First-principles data

Calculations on magnesium and tin co-doped zinc blende GaN, 16.7 at.% Mg and 16.7 at.% Sn on the cation sublattice (stress-free, one quasi-random Ga32Mg8Sn8N48 cell) with r2SCAN+rVV10 yield a mean Bader charge on Ga atoms of 1.64 e, a mean Bader charge on Sn atoms of 1.99 e, a mean Bader charge on Mg atoms of 1.69 e and a mean Bader charge on N atoms of -1.71 e.

Calculations on the V_O-La_Hf associate in HfSiO4 (No. 141) (charge 0, spin 1/2, about Cs symmetry, nucleus: O with 1 Si at 1.61 Å and 2 Hf at 2.21 to 2.25 Å, 1.61 Å from the atom with the most spin) with HSE06 (remark: this charge is never the stable one) yield a p contribution to the site's PAW-sphere spin magnetisation of 0.063 electrons.

Calculations on an O atom (neighbours Ga at 1.93 Å (which has 4 O), In at 2.17 Å (5 O), In at 2.25 Å (5 O), In at 2.37 Å (6 O)) in indium gallium oxide (amorphous, 1 In per 2 Ga) (defect-free, quenched sample 4, 1 eV broadening, energy scale calibrated to ZnO's measured peak) with r2SCAN with a full core hole (remark: such values missed their lab check; a learned potential made the glass) yield an oxygen K-edge photoabsorption onset (defined by σ reaching 0.25 Mb) of 532.23 eV, an intensity-weighted mean energy of the O K-edge absorption (528–548 eV) of 538.10 eV, an energy of the 1st of 3 peaks in the oxygen K-edge X-ray absorption spectrum of 533.5 eV, an E_peak (O K-edge XAS, 2nd of 3 peaks) of 536.7 eV and an energy of the 3rd of 3 absorption maxima at the oxygen K edge of 538.3 eV.

Calculations on ZnTe (No. 216) (in tension along [110], other stresses relaxed) with r2SCAN yield an ε_trans along [001] at ε_axial = +30% of -19.4 % and an ε_trans along [001] at ε_axial = +32.5% of -21.0 %.

With PBEsol ΔSCF on r2SCAN+rVV10 geometries, we obtain for a Cl atom (in ClF, which has no bond to the surface; bonded to F) of reacted ClF3 (split into ClF (with no bond to the surface) and 2 × F (on Si)) on fully H-covered 4H-SiC(0001) (one adatom on each surface Si site) (coverage 1.02 per nm²) (remark: not checked against measurements; other products may be lower; less sure, as electrons probably drifted into a level that the hole pulls down; a charge-transfer final state, so the main line may lie higher) a shift in Cl 2p3/2 core ionisation energy relative to chlorine attached to 3 F in ClF3 gas of -7.76 eV.

Calculations on a Si dangling bond (backed by three O) with added OH near the interface of SiO2 on Si(001) (model 2) (2.6 Å into the amorphous SiO2 from interface 1) with HSE06 (remark: one site in one model; its depth differs with its charge) yield a spin-only total magnetic moment of the supercell, charge state 0 of 0.00 μB.

Calculations on SiMe3(NMe2) adsorbed on α-cristobalite SiO2(101) with 4.9 OCH3 per nm² (coverage 0.61 per nm², reacted: split into SiC3H9 (on O) and C3H9N (with CH3 from the surface, unbound), 1 Si-N bond opened) with r2SCAN+rVV10 (remark: not checked against measurements; other products may be lower) yield an adsorption energy of the reacted state relative to the gas-phase molecule (negative if exothermic) of -1.70 eV.

Calculations on the dissociation of adsorbed Rh(CH2CHCH2)3 into adsorbed Rh(CH2CHCH2)2(CH2CHCH) and H on CH2CHCH2-precovered Rh(111) (1.9 CH2CHCH2 per nm²) (1.57 nm² cell) with r2SCAN+rVV10//rev-vdW-DF2 (remark: the same calculation in rev-vdW-DF2 missed its lab check on clean surfaces' barriers; the barrier may be far too high, as the path may not begin at the reactant's lowest pose; the clean surface was searched harder than the layer; the slab's lower magnetic state isn't used) yield a transition-state destabilisation relative to the clean surface, both energies referenced to the gas (positive = less stable) of 0.19 eV.

Calculations on gaseous WHCl2 (name: dichlorohydridotungsten) with G0W0@ωB97X-D3(BJ)//ωB97X-D3(BJ) (remark: not checked against measurements) yield an ionisation energy of occupied level 7, counted from the highest, degenerate levels grouped of 13.3 eV, an ionisation energy of occupied level 8, counted from the highest, degenerate levels grouped of 13.6 eV, an ionisation energy of occupied level 9, counted from the highest, degenerate levels grouped of 14.3 eV and an ionisation energy of occupied level 10, counted from the highest, degenerate levels grouped of 25.0 eV.

Calculations on a bilayer heterojunction with a HfS2 top layer and a polar CuInP2Se6 bottom layer (√3×√3 on 1×1 cells, rotated by 30°, the polar layer strained to fit, the polar layer's dipole towards HfS2, which lies on its side with the Cu) with rev-vdW-DF2 (remark: not checked against measurements; rough, as the gap is nearly or fully closed) yield a valence-band offset ΔE_v (HfS2 minus polar layer) of -1.057 eV, an E_VBM(HfS2) − E_vac(below the polar layer) of -6.706 eV, a CBO (HfS2 CBM minus polar-layer CBM) of -0.875 eV and a lowest conduction-band energy of HfS2 referred to the vacuum on the polar-layer side of the heterostructure of -5.516 eV.

Calculations on a single W adatom on 3%-biaxially-tensile-strained graphene with r2SCAN+rVV10 (remark: functionals disagree on its spin) yield a nearest-neighbour distance to C at the preferred adsorption site of 2.33 Å, a Δz from the clean surface's topmost atom, at the most stable binding site of 2.26 Å, a Bader charge q in the most favorable site of 0.46 e and an adatom local spin magnetic moment, magnitude, by Hirshfeld analysis at the energetically most favourable site of 4.83 μB.

With optB88-vdW//rev-vdW-DF2, we obtain for SiH3SiH2 on NiSi2(111) with Si termination and an Cl precoverage of 8.7 per nm² (1.15 nm² cell) (remark: the same calculation in rev-vdW-DF2 missed its lab check on clean surfaces; the surface itself rearranges; the layer rearranges into a higher form than its reference, and a lower one may exist) an energy of formation from SiH4(g) and H2(g) of 0.58 eV and a change in adsorption energy relative to the clean surface (positive = weaker binding) of 1.33 eV.